The (010) face of titanium monosilicide (TiSi) (space group No. 65) (4.2 Å thick) was studied in PBE, where its work function equals 3.66 eV.